## hydrogenated amorphous silicon carbonitride (a-SiCN:H, 21 at.% H, Si46N32C26H28 cell), reaction Si-H + NH3 → Si-NH2 + H2 of one molecule with one Si-H bond, at one 1.49 Å bond picked as typical, with the attacked Si bonded to 1 H, 1 N and 2 C, and the leaving H to 1 Si
rev-vdW-DF2 on r2SCAN+rVV10 geometries results
remark: not checked against measurements; the glass is a bond-switching model; other bonds change too; this glass's gap and easiest reactions may be those of defects
initial-state energy (molecule next to the bond) referenced to the free gas and the bare glass: 0.38 eV

## Si28B24N54C8H10 model of amorphous SiBCN with 8 at.% hydrogen, reaction Si-N + H2O → Si-OH + H-N of one molecule with one Si-N bond, at one 1.72 Å bond picked as typical, with the attacked Si bonded to 3 N and 1 C, and the leaving N to 1 B and 2 Si at angles of 108° and 117° to the bond
r2SCAN on r2SCAN+rVV10 geometries results
remark: not checked against measurements; the glass is a bond-switching model; other bonds change too; this glass's gap and easiest reactions may be those of defects
initial-state energy (molecule next to the bond) referenced to the free gas and the bare glass: 2.07 eV

## amorphous-phase LaAlO3, reaction La-O + NH3 → La-NH2 + H-O of one molecule with one La-O bond, at one 2.33 Å bond picked as typical, with the attacked La bonded to 7 O, and the leaving O to 1 Al and 2 La at angles of 98° and 131° to the bond
PBE0-D3(BJ) on r2SCAN+rVV10 geometries results
remark: not checked against measurements; a learned potential made the glass; other bonds change too; the search is unsure in glasses with a metal
initial-state energy (molecule next to the bond) referenced to the free gas and the bare glass: 1.42 eV

## hydrogenated amorphous silicon carbonitride (a-SiCN:H, 39 at.% H, Si36N22C28H54 cell), reaction Si-N + HBr → Si-Br + H-N of one molecule with one Si-N bond, at one 1.76 Å bond picked for a low transition state, with the attacked Si bonded to 1 H, 1 N and 2 C, and the leaving N to 3 Si at angles of 112° and 128° to the bond
r2SCAN+rVV10 results
remark: not checked against measurements; the glass is a bond-switching model; the molecule is no longer intact at the start
initial-state energy (molecule next to the bond) referenced to the free gas and the bare glass: -0.59 eV

## amorphous-phase HfAl2O5, reaction Al-O + H2O → Al-OH + H-O of one molecule with one Al-O bond, at one 1.77 Å bond picked as typical, with the attacked Al bonded to 4 O, and the leaving O to 2 Al and 1 Hf at angles of 113° and 142° to the bond
rev-vdW-DF2 on r2SCAN+rVV10 geometries results
remark: not checked against measurements; a learned potential made the glass; other bonds change too; the search is unsure in glasses with a metal
initial-state energy (molecule next to the bond) referenced to the free gas and the bare glass: 0.44 eV

## organosilicate glass (SiCOH) with two methyl groups to three Si (modelled as Si27C18O45H54), reaction Si-O + HBr → Si-Br + H-O of one molecule with one Si-O bond, at one 1.64 Å bond picked for a low product, with the attacked Si bonded to 3 O and 1 C, and the leaving O to 2 Si at an angle of 134° to the bond
r2SCAN on r2SCAN+rVV10 geometries results
remark: not checked against measurements; the glass is a bond-switching model
initial-state energy (molecule next to the bond) referenced to the free gas and the bare glass: 0.08 eV

## BPSG with an atomic ratio B:P:Si = 3:2:14 (modeled as Si28B6P4O75), reaction P-O + H2O → P-OH + H-O of one molecule with one P-O bond, at one 1.57 Å bond picked for a low transition state, with the attacked P bonded to 4 O, and the leaving O to 1 P and 1 Si at an angle of 128° to the bond
r2SCAN+rVV10 results
remark: not checked against measurements; the glass is a bond-switching model
initial-state energy (molecule next to the bond) referenced to the free gas and the bare glass: -0.55 eV

## BSG oxide with a 4:15 B-to-Si atomic ratio (simulation cell Si30B8O72), reaction B-O + H2O → B-OH + H-O of one molecule with one B-O bond, at one 1.37 Å bond picked as typical, with the attacked B bonded to 3 O, and the leaving O to 1 B and 1 Si at an angle of 130° to the bond
PBE0-D3(BJ) on r2SCAN+rVV10 geometries results
remark: not checked against measurements; the glass is a bond-switching model; other bonds change too
initial-state energy (molecule next to the bond) referenced to the free gas and the bare glass: -0.48 eV